Computed values

| compound | symmetry | method | volume [Å³ per atom] |
|---|---|---|---|
| ZrCaP₂O₈ | C2/m, no. 12 | r2SCAN | 13.2 |